First-principles data

| formula | symmetry | case | theory | remark | result |
|---|---|---|---|---|---|
| Ga dangling bond with two As and one O back-bond near the Al2O3/cation-terminated In0.5Ga0.5As(001) interface | - | 0.5 Å into the In0.5Ga0.5As from interface 2, the lower cation-terminated (001) face of In0.5Ga0.5As against Al2O3, total charge 0, reaction: among the atoms of Ga-H + H′2, a step that breaks In-H and H-H and forms Ga-H, In-O and H-H | RPBE | one path at one site in one model; not checked against measurements | energy of the final state relative to the neutral passivated site alone and H2 in the gas 0.51 eV |
| Sc substituting for one Al atom in the outermost atomic layer of Al-terminated NiAl(100) | - | - | rev-vdW-DF2 | this method missed its lab check on pure metals; the clean slab may be magnetic | substitution energy (Sc taken from solid Sc, Al returned to solid Al) -0.74 eV |
| In-Ga-Zn oxide (amorphous, 2:3:1 metal atomic ratio) | - | O atom (bonded to 1 In and 2 Ga; 3.66 Å from the defect) at an O vacancy holding two H (charge 0; as two H on metals; the missing O was bonded to 1 In and 2 Ga; nearest metals In at 1.9 Å, Ga at 2.0 Å, Ga at 2.5 Å, Ga at 3.2 Å and Ga at 3.6 Å) | DFT (r2SCAN) | such values missed their lab check; a learned potential made the glass; includes a lasting rearrangement of the glass | quadrupole coupling C_Q of ¹⁷O 4.77 MHz; field-gradient asymmetry η 0.59 |
| polar orthorhombic (Pca21) Hf0.5Zr0.5O2 with Er on 6.25% of the cation sites and compensating vacancies on 1.56% of the O sites | - | (001) layer under equibiaxial strain of -2%, one Hf15Zr15Er2O63 special quasi-random cell, domain-wall-free polarization reversal through the tetragonal phase | DFT-LDA | the same calculation in r2SCAN+rVV10 missed its lab check; real films switch at far lower fields | intrinsic coercive field from the path's steepest slope (forward) 8.8 MV/cm; intrinsic coercive field from the path's steepest slope (backward) 7.9 MV/cm |
| GaN(0001) with three Cl for every four top Ga atoms | - | etch step *GaCl + *N + HF(g) + H2O(g) → *GaCl-F + *N-H + H2O(g), where F is shared with Ga and Ga (HF splitting its H-F bond over GaCl and N, with H2O as the proton's relay), initial first coordination shell of one N: four Ga neighbors at 1.93, 1.94, 1.95, 1.98 Å, in-plane cell area 1.05 nm² | RPBE//r2SCAN+rVV10 | not checked against measurements; other bonds change too; the polar slab has an unscreened field | co-adsorption energy of both molecules before reaction (negative if bound) 0.19 eV |
| wurtzite AlN | - | Si-vacancy pair (Si_{Al}–V_{N}), net magnetization 1 μB (q = +3), 0 μB (q = +2), metastable geometry for q = +3 | DD-r2SCAN | one charge is never the lowest (negative U); the pair isn't bound at some charges; such values missed their lab check | relaxation energy (charge +3, from the geometry of charge +2) 1.16 eV; Huang Rhys factor (charge +3, from the geometry of charge +2) 30; effective phonon energy (charge +3, along the +3/+2 configuration coordinate) 34 meV; relaxation energy (charge +2, from the geometry of charge +3) 1.23 eV; Huang Rhys factor (charge +2, from the geometry of charge +3) 29; effective phonon energy (charge +2, along the +3/+2 configuration coordinate) 37 meV |
| ZrB2 | P6/mmm | interstitial Si | DFT (r2SCAN) | not checked against measurements; may not be converged with the cell's size; it pushes an atom of B off its site | solution energy (against bulk Si) 7.37 eV |
| amorphous As2Se3 | - | reaction As-Se + HCl → As-Cl + H-Se of one molecule with one As-Se bond, at one 2.42 Å bond picked for a low transition state, with the attacked As bonded to 3 Se, and the leaving Se to 2 As at an angle of 105° to the bond | r2SCAN+rVV10 | this method missed its lab check on reaction energies; a learned potential made the glass; the attacked bond doesn't fully break | reaction energy (from the free gas and the empty glass, negative if favourable) 0.07 eV |
| reaction Mo(C6H6)2* → Mo(cyclo[CCHCHCHCHCH])(C6H6)* + H* on Mo(110) | - | - | harmonic transition-state theory on r2SCAN+rVV10//rev-vdW-DF2 | the same calculation in rev-vdW-DF2 missed its lab check on barriers; an adsorbate's ring lies on the surface, and has nearly left its metal | log10 of the backward rate constant in s⁻¹ (300 °C, per site at unit coverages) -26.5 |
| (100) surface of TiN, initially bare, where 11.2 N per nm² are each replaced by 2 O | - | recoil ejection of TiO from the surface, single trajectory, E_recoil = 11.08 eV, whole-group kick of TiO (shared ligands counted) outward along the normal, 4 Ti-O + 2 O-Ti anchoring bonds, Ti depth 0.44 Å below the highest atom, 0.71 nm² cell at 0 K | r2SCAN molecular dynamics | - | largest displacement in the slab (as the TiO comes clear) 1.40 Å |
| hydroxylated wurtzite ZnO(0001), with 5.6 bridging OH per nm² | - | surface Zn atom (bonded to 4 O; 1.3 Å below the adsorbate-free surface's top heavy atom) beside adsorbed atomic O, coverage 0.92 per nm² | r2SCAN ΔSCF on r2SCAN+rVV10 geometries | the slab has an unscreened polarization field; the slab's own field lowers the top's lines by roughly 0.2 eV against the substrate's; a bond of the surface opens | core-level Zn 2p3/2 binding-energy shift (relative to the substrate's own line) 0.72 eV; initial-state part of the Zn 2p3/2 shift (relative to the substrate's own line) 0.50 eV |
| Ta2N | P-31m | interstitial B diffusion, resting state: B_N + kicked-out N | r2SCAN+rVV10 on rescaled r2SCAN geometries | not checked against measurements; the lowest interstitial has a host atom off its site, which may take a high barrier to reach; in the undisturbed crystal it would dissolve less, bind to vacancies more strongly and perhaps move faster; reaching this path from the most stable site may cost more | migration barrier for diffusion in three dimensions (without zero-point energy) 3.61 eV; migration barrier for diffusion in three dimensions (with zero-point energy from r2SCAN) 3.55 eV |
| pristine (101) facet of anatase TiO2 | - | surface Ti atom (bonded to 5 O, and to O of the adsorbate; 0.7 Å below the adsorbate-free surface's top heavy atom) beside intact adsorbed SiMe3(OMe), θ = 0.86 nm⁻² | PBEsol ΔSCF on r2SCAN+rVV10 geometries | its lab check passed, but had no case like this; less sure, as electrons probably drifted into a level that the hole pulls down; less sure for a transition metal in a compound | core-level Ti 2p3/2 binding-energy shift (relative to the substrate's own line) 0.02 eV |
| In-Ga-Zn oxide (amorphous, 1:1:4 metal atomic ratio) | - | O atom (bonded to 1 In, 1 Ga and 1 Zn; to 1 In, 1 Ga and 2 Zn without the defect; 2.29 Å from the defect) at an O vacancy holding one H (charge -1; as H on metal; the missing O was bonded to 2 Ga and 2 Zn; nearest metals Zn at 1.3 Å, Ga at 1.9 Å, Ga at 2.4 Å, Zn at 2.5 Å and Zn at 2.9 Å) | HSE06 on r2SCAN geometries | such values missed their lab check; a learned potential made the glass; metals trap two of the electrons, and in HSE06 such forms are almost never as stable as charge +1 | quadrupole coupling C_Q of ¹⁷O 4.27 MHz |
| ordered Ga0.875Al0.125As | F-43m | substitutional B impurity at the As site (B_{As}), ordered alloy, 16e Wyckoff site, 4-fold Ga coordination, average bond length 2.46 Å, defect-favouring growth limit, μ_B = -0.09 eV and μ_As = -0.9 eV referenced to the pure elements | r2SCAN with HSE06 band edges | not checked against measurements | formation energy with Fermi level at valence band top (charge 0) 2.56 eV; formation energy with Fermi level at valence band top (charge -2) 3.03 eV; formation energy with Fermi level in mid gap 1.55 eV |
| adsorbed H2O on Ru(10-15) bearing 1.2 preadsorbed 2,3-dimethylbutadiene (dmbd) molecules per nm² | - | 1.69 nm² cell, dmbd: 2,3-dimethylbutadiene | RPBE//rev-vdW-DF2 | the same calculation in rev-vdW-DF2 missed its lab check on clean surfaces; the clean surface's cell may differ in width | change in adsorption energy from the clean surface (positive if weaker) 0.07 eV |
| clean GaAs(110) | - | band of the symmetric C-H stretch of CH3 bonded to Si (3 modes per cell) at the reacting site after the step SiMe3(NMe2) → SiMe3* + NMe2*, cell covering 1.4 square nanometres | rev-vdW-DF2 | not checked against measurements; the product may have lower forms | infrared intensity (per cell, field normal to the surface) 4.0 km/mol |
| SiH2I–I bond-breaking step SiH2I2* → SiH2I* + I* on Si-terminated t-WSi2(112) with 4.8 CH3 nm⁻² preadsorbed | - | 1.24 nm² of surface per periodic cell | optB88-vdW//rev-vdW-DF2 | the same calculation in rev-vdW-DF2 missed its lab check on clean surfaces' barriers; the barrier may be too high, as the path starts above the reactants' lowest state; the surface itself rearranges; the layer rearranges into a higher form than its reference, and a lower one may exist | activation barrier from the adsorbed reactant 1.22 eV; energy of the transition state relative to the gas-phase reactant 0.76 eV |
| amorphous InZnO_x (In/Zn = 5/1) | - | O atom (neighbours In at 2.05 Å (which has 4 O), In at 2.15 Å (5 O), In at 2.25 Å (5 O), In at 2.38 Å (6 O); 2.63 Å from the defect) at an O vacancy (charge +2; the missing O was bonded to 2 In and 2 Zn; nearest metals Zn at 2.3 Å, In at 2.4 Å, In at 2.4 Å, Zn at 2.7 Å and In at 3.8 Å), 1 eV smearing, energy calibration from the experimental ZnO peak position | r2SCAN with a full core hole | not checked against measurements; a learned potential made the glass | peak cross-section of the O K-edge absorption (1st of 3 peaks) 1.07 Mb; peak cross-section of the O K-edge absorption (2nd of 3 peaks) 0.53 Mb; peak cross-section of the O K-edge absorption (3rd of 3 peaks) 0.63 Mb |
| α-cristobalite SiO2(101) surface with 4.9 single silanol groups per nm² | - | band of the rock of CH3 bonded to O (2 modes per cell) at the reacting site after the step O-H* + SiMe3(OMe) → O-SiMe2(OMe)* + CH4, cell covering 1.6 square nanometres | DFT (PBEsol) | not checked against measurements; the product may have lower forms | infrared intensity (per cell, field normal to the surface) 3.0 km/mol |
| Ir(111)-(2×2) with 0.25 ML of O in fcc sites | - | Si atom (bonded to 3 H, and to Ir of the surface) of intact adsorbed SiH3, θ = 0.98 nm⁻² | r2SCAN on r2SCAN+rVV10 geometries | at best metastable, as a reacted form is lower | Bader charge of Si (ground state) 2.38 e; Bader charge of Si (with the core hole, counting its charge) 1.25 e; adsorbate's gain of Bader electrons with the core hole (which overstates the charge transfer) 1.06 |
| the reaction SiI2N(C(CH3)(NCH3))(CH3)* → Me-amd* + SiI2* on Ni/Si-terminated NiSi(010) (axes b < a < c) | - | Me-amd: N,N'-dimethylacetamidinate | harmonic transition-state theory on optB88-vdW//rev-vdW-DF2 | the same calculation in rev-vdW-DF2 missed its lab check on barriers | log10 of the forward rate constant in s⁻¹ (200 °C) 3.3; log10 of the forward rate constant in s⁻¹ (300 °C) 5.1; log10 of the forward rate constant in s⁻¹ (400 °C) 6.3; log10 of the backward rate constant in s⁻¹ (300 °C, per site at unit coverages) -2.6 |
| MgO | Fm-3m | N on O's site next to interstitial H, charge +1, spin 1/2, about Cs symmetry, nucleus: Mg with 1 H at 1.94 Å, 5 O at 1.96 to 2.14 Å and 1 N at 2.29 Å, 2.29 Å from the atom with the most spin, mean of 2 alike | PBEsol on HSE06 geometries | the isotropic part lacks core polarization | isotropic ²⁵Mg hyperfine coupling a 1.75 MHz; axial ²⁵Mg hyperfine coupling b (A∥ = a + 2b) -0.43 MHz |
| Si(OSiH3)2F–OSiH3 + H3O⁺(aq) (Si–O acid hydrolysis, SiO2 cluster model) | - | associative pathway, 3 additional explicit waters, etchant concentration 1 mol/L | ωB97M-V/SMD//B3LYP-D4 | this method missed its lab check; the change with temperature is unreliable; probably too high, as the hydronium must stay beside the bond | log10 of the Eyring rate per bond in s⁻¹ (80 °C, 1 mol/L of etchant) -2.5; log10 of the Eyring rate per bond in s⁻¹ (160 °C, 1 mol/L of etchant) -1.7 |